Crystal & Space group & Case & Method & Remark & Surface formation energy [J/m^2] \\
\hline
Ba3PdIn2 & C2/c & (010) surface & r²SCAN & - & 0.34 \\
orthorhombic MgCd3Te4 & Amm2, no. 38 & (010) facet & r2SCAN+rVV10 & - & 0.47 \\
tetragonal Pd15Cu4Cd & P4/mmm, no. 123 & (115) facet & r²SCAN & - & 1.46 \\
rhombohedral KScO2 & R-3m, no. 166 & (10-11) facet & r²SCAN & - & 0.86 \\
orthorhombic BaCaMgAs2 & Cmc2_1, no. 36 & (010) facet & r2SCAN+rVV10 & - & 0.83 \\
monoclinic lithium metaplumbate & C2/c, no. 15 & (10-1) facet & r²SCAN & - & 0.73 \\
monoclinic Ni3Sn4 & C2/m, no. 12 & (201) facet, no spin & GGA-PBEsol & - & 1.16 \\
cubic PbTiO3 & Pm-3m & (100) surface & r²SCAN & - & 0.76 \\
Sr2ZnMoO6 & I4/m & (112) surface & r²SCAN & - & 1.02 \\
triclinic Ti15VO24 & P1, no. 1 & (1-11) facet & r²SCAN & - & 1.28 \\
Hg5Te4S & R3m & (10-11) surface & r2SCAN+rVV10 & - & 0.30 \\
ZnNi2O4 & I41/a & (001) surface & r²SCAN & - & 1.31 \\
tetragonal BaLaMgRuO6 & I-4, no. 82 & (100) facet & r²SCAN & - & 1.25 \\
tetragonal Tl2HgSiSe4 & I-42m, no. 121 & (110) facet & r²SCAN & may be polar & 0.49 \\
tetragonal Pb8Te & I4/mmm, no. 139 & (321) facet & r²SCAN & - & 0.26 \\
tetragonal Au7ZnAl2 & I4/mmm, no. 139 & (211) facet & r²SCAN & - & 0.88 \\
Pt2TlBi & P-6m2 & (10-10) surface & r2SCAN+rVV10 & - & 0.97 \\
tetragonal CaGeN2 & I-42d, no. 122 & (301) facet & r²SCAN & - & 1.66 \\
D022 TaPd3 & - & (112) facet & r²SCAN & - & 2.02 \\
cubic ScWTc2 & Fm-3m, no. 225 & (111) facet & r²SCAN & - & 2.75 \\
hexagonal Sc3Ir2In3 & P-62m, no. 189 & (11-21) facet & r²SCAN & - & 1.25 \\
rhombohedral Mg2SeS & R3m, no. 160 & (01-18) facet & r²SCAN & - & 0.59 \\
HgMoO4 & C2/c & (001) surface & r²SCAN & - & 0.45 \\
AcNiGa3 & I4mm & (100) surface, no spin & r²SCAN & - & 1.15 \\
rhombohedral ZnMn2Ti3(PO4)6 & R3, no. 146 & (01-12) facet & r²SCAN & - & 0.71 \\
rock-salt stannous telluride & Fm-3m, no. 225 & (100) facet & r2SCAN+rVV10 & - & 0.35 \\
monoclinic tetrachlorodiphosphine & P2_1/c, no. 14 & (10-3) facet & r2SCAN+rVV10 & - & 0.11 \\
L12 FePd3 & Pm-3m, no. 221 & (100) facet & r²SCAN & - & 1.85 \\
LaSiTe3 & P21/c & (10-2) surface & r2SCAN+rVV10 & - & 0.45 \\
cubic Co21Ga2B6 & Fm-3m, no. 225 & (100) facet & r²SCAN & - & 2.38 \\
orthorhombic Ca2Zn3Sn6 & Cmcm, no. 63 & (130) facet & r²SCAN & - & 0.67 \\
CaNi2GeAs & I4mm & (102) surface, no spin & r²SCAN & - & 1.03 \\